Calculated properties

Task: estimate the DFT-HSE06 result for an O vacancy with added N near the interface of amorphous HfO2 on amorphous In2O3 (2.0 Å into the amorphous HfO2 from interface 1) (remark: one site in one model; the defect moves or rebonds away from this site; includes a wider rearrangement of the stack; this method missed its lab check).
Answer: transition level above valence band of amorphous In2O3 (+4/+1) 2.01 eV